Calculated properties

formula & space group & system & theory & remark & E$_f$ [eV] \\
\hline
Zr$_2$MoSi$_2$ & P4/mbm, tetragonal & neutral missing silicon atom (v$_\text{Si}$), 30-atom supercell, elemental reference states & GGA-PBEsol & - & 3.7 \\
InGa$_6$As$_7$ & R3m, rhombohedral & neutral missing arsenic atom (v$_\text{As}$) (site 6 of 7), 42-atom supercell, elemental reference states & HSE & doubtful: it includes the strain energy of another functional's geometry & 3.7 \\
VSnS$_4$ & P2$_1$/c, monoclinic & neutral missing sulfur atom (Va$_\text{S}$) (next to 1 S and 1 V), 24-atom supercell, elemental reference states & HSE & doubtful: it includes the strain energy of another functional's geometry & 0.1 \\
ScCo$_2$NiC & P4/mmm, tetragonal & neutral missing nickel atom (v$_\text{Ni}$), 30-atom supercell, elemental reference states & LDA & doubtful: it includes the strain energy of another functional's geometry & 0.9 \\
Mo$_5$CuAl$_2$ & P$\bar{4}$m2, tetragonal & neutral missing aluminum atom (v$_\text{Al}$), 32-atom supercell, elemental reference states & HSE & doubtful: it includes the strain energy of another functional's geometry & 3.7 \\
WPt$_{14}$Pd & P4/mmm, tetragonal & neutral missing platinum atom (v$_\text{Pt}$) (site 5 of 5), 32-atom supercell, elemental reference states & r²SCAN & - & 1.1 \\
Y$_2$PdAg & P4/mmm, tetragonal & neutral missing palladium atom (v$_\text{Pd}$), 32-atom supercell, elemental reference states & r²SCAN+SOC & - & 2.2 \\
TaWSe4 & P-6m2 & neutral F interstitial, 24-atom cell, from the pure elements & PET-MAD-S 1.6 (machine-learned potential) & doubtful: it includes the strain energy of another functional's geometry & -0.9 \\
Mg$_3$Pt$_3$In$_2$ & P6$_3$/mcm, hexagonal & neutral boron in an interstitial position (B$_\text{i}$), 32-atom supercell, elemental reference states & GGA-PBEsol & - & 0.7 \\
Y3Te2S2 & P-1 & neutral Y vacancy (next to 4 S and 2 Te), 35-atom cell, from the pure elements & r²SCAN & - & 2.4 \\
InGa2As3 & Pmm2 & neutral Ga-on-In antisite, 24-atom cell, from the pure elements & PET-MAD-S 1.6+D3(BJ) (machine-learned potential) & - & -0.2 \\
Ba$_2$Pt$_8$As & Cm, monoclinic & neutral missing barium atom (v$_\text{Ba}$), 33-atom supercell, elemental reference states & SevenNet-0 (machine-learned potential) & - & 4.6 \\
CsAgCl$_3$ & I4/mmm, tetragonal & neutral silver antisite on the chlorine site (Ag$_\text{Cl}$) (5-fold site), 40-atom supercell, elemental reference states & r²SCAN & - & 1.3 \\
InGa$_3$P$_2$As$_2$ & P3m1, trigonal & neutral gallium antisite on the indium site (Ga$_\text{In}$), 32-atom supercell, elemental reference states & GGA-PBEsol & - & -0.4 \\
In$_5$AlP$_5$As & Pm, monoclinic & neutral aluminum antisite on the indium site (Al$_\text{In}$) (site 5 of 5), 24-atom supercell, elemental reference states & r²SCAN+D4 & - & -0.6 \\
TaIr$_2$Cu & I4/mmm, tetragonal & neutral missing iridium atom (v$_\text{Ir}$), 32-atom supercell, elemental reference states & r²SCAN+rVV10 & - & 2.7 \\
TaMo2ReSe8 & Pmm2 & neutral Mo vacancy (site 1 of 2), 24-atom cell, from the pure elements & PET-OMat-S (machine-learned potential) & doubtful: it includes the strain energy of another functional's geometry & 3.9 \\
In$_5$GaN$_5$Sb & P3m1, trigonal & neutral missing nitrogen atom (v$_\text{N}$) (site 4 of 5), 36-atom supercell, elemental reference states & r²SCAN & - & 1.9 \\
Ni$_8$Si & I4/mmm, tetragonal & neutral hydrogen in an interstitial position (H$_\text{i}$), 27-atom cell, Ni-rich growth conditions & SevenNet-0 (machine-learned potential) & - & -0.2 \\
MoPt2Ge3 & Pmc21 & neutral Ge vacancy (next to 2 Ge, 2 Mo and 4 Pt), 24-atom cell, from the pure elements & HSE & doubtful: it includes the strain energy of another functional's geometry & 3.0 \\
RbGaPH & P3m1, trigonal & neutral missing hydrogen atom (v$_\text{H}$), 36-atom supercell, elemental reference states & AM05 & doubtful: it includes the strain energy of another functional's geometry & 0.9 \\
Ba$_3$Hf$_2$MnO$_9$ & P$\bar{3}$m1, trigonal & neutral hydrogen in an interstitial position (H$_\text{i}$), 30-atom supercell, elemental reference states & BLYP & doubtful: it includes the strain energy of another functional's geometry & 1.2 \\
Ca6InO8 & Fm-3m & neutral H interstitial, 30-atom cell, from the pure elements & GGA-PBEsol & - & -2.5 \\
WNi7 & P-6m2 & neutral Ni vacancy (site 1 of 3), 24-atom cell, W-rich & r²SCAN+SOC & doubtful: it includes the strain energy of another functional's geometry & 1.4 \\